First-principles data

formula & space group & system & functional & remark & result \\
\hline
rock-salt magnesia & - & hydrogen in an interstitial position complexed with gallium on the magnesium site, charge -1, spin 1/2, about C3v symmetry, nucleus: Mg with 1 H at 1.84 Å and 6 O at 2.11 to 2.25 Å, 2.88 Å from the atom with the most spin, mean of 3 alike & HSE06 & this charge is never the stable one; the isotropic part lacks core polarization & principal ²⁵Mg hyperfine value (smallest in size) -1.20 MHz; principal ²⁵Mg hyperfine value (middle in size) -1.27 MHz; principal ²⁵Mg hyperfine value (largest in size) -2.39 MHz \\
Al adatom on Zr(0001) & - & - & r2SCAN+rVV10 & this method missed its lab check on barriers; the slab's magnetism may be an artefact & hopping diffusion barrier in the easiest direction 0.157 eV \\
Ru_3/SiO2(101) (α-cristobalite, 4.9 NH2 nm⁻²) & - & unreacted with the surface & r2SCAN+rVV10 & this method missed its lab check; may include a change of the surface itself; rests on an intact structure that is metastable against reacting with the surface; the surface is metastable, as it has a lower form & energy of the heaped or upright form less the flat-lying form -0.03 eV \\
HfZrO4 & Pc & La on Zr's site next to Y on Hf's site, polar orthorhombic phase, Hf and Zr in alternate (001) planes, charge -1, spin 1/2, about C1 symmetry & r2SCAN on HSE06 geometries & this charge is never the stable one & net spin on all the Hf atoms -0.01 electrons; net spin on all the La atoms 0.03 electrons; net spin on all the O atoms 0.99 electrons; net spin on all the Y atoms 0.00 electrons; net spin on all the Zr atoms -0.02 electrons \\
TiB2 & P6/mmm & Ta migration by the interstitial mechanism & RPBE on r2SCAN geometries & not checked against measurements & migration barrier (within the (001) plane) 3.45 eV; upper bound on the migration barrier (in all three dimensions) 4.09 eV \\
a-Ga-Zn-O (cation ratio Ga:Zn = 1:5) & - & O atom (bonded to 1 Ga and 3 Zn at 1.87 to 2.28 Å), melt-quench model no. 6, without defects & HSE06 on r2SCAN geometries & such values missed their lab check; a learned potential made the glass & quadrupole coupling C_Q of ¹⁷O 3.39 MHz \\
polar o-Hf0.5Zr0.5O2 co-doped on the cation sublattice with La (3.12%) and P (3.12%) & - & unstressed, disorder represented by a single Hf15Zr15LaPO64 quasirandom cell & HSE06 & not checked against measurements & mean optical permittivity 4.47 \\
reaction Ni(EtCp)* → Ni(cyclo[C(CHCH3)CHCHCHCH])* + H* on Al-terminated Ni2Al3(10-11) & - & - & rev-vdW-DF2 & this method missed its lab check & activation barrier from the adsorbed reactant 1.09 eV \\